{"formula": "NiAs-type MnSe", "sg": "P63/mmc", "case": "(20-23) surface", "xc": "DFT (r2SCAN)", "surface energy [J/m²]": 0.57}